Simulation summary

compound	symmetry	case	method	remark	result
gaseous Ti(OMe)2	-	name: dimethoxotitanium	G0W0@ωB97X-D3(BJ)//ωB97X-D3(BJ)	not checked against measurements	BE of occupied level 7 (levels counted from the highest, degeneracies grouped) 15.6 eV; BE of occupied level 8 (levels counted from the highest, degeneracies grouped) 21.7 eV; BE of occupied level 9 (levels counted from the highest, degeneracies grouped) 29.8 eV
bare Mo(110)	-	C atom (bonded to 3 F, and to Mo of the surface) of intact adsorbed CF3, coverage 0.89 per nm²	RPBE ΔSCF on r2SCAN+rVV10 geometries	not checked against measurements	C 1s BE shift from C with 4 bonded H neighbors in CH4 vapor (WF of the adsorbate-free surface added) 3.15 eV
tetragonal NbAl3 (niobium trialuminide)	I4/mmm	vacancy-mediated migration of Ti, occupying the Al lattice site, associated with a missing Al atom	optB86b-vdW on r2SCAN geometries	not checked against measurements; an upper bound; activation energies built on it missed their lab check	migration energy in the (001) plane 1.23 eV; upper bound on the migration barrier for three-dimensional diffusion 1.46 eV; highest saddle-point energy for solute jumps, relative to the most stable solute–vacancy pair 0.85 eV
baddeleyite-type hafnium(IV) oxide	-	O(i)–Ti(Hf), charge +1, spin 1/2, about C1 symmetry, nucleus: O with 3 Hf at 2.04 to 2.13 Å and 1 O at 2.33 Å, 2.33 Å from the atom with the most spin	HSE06	-	¹⁷O A-tensor eigenvalue of smallest magnitude -6.17 MHz; ¹⁷O HFC principal value Aii (second largest in magnitude) -6.56 MHz; largest-magnitude principal value of the ¹⁷O hyperfine tensor -50.1 MHz; core correction A1c to the ¹⁷O Fermi-contact hyperfine coupling 12.2 MHz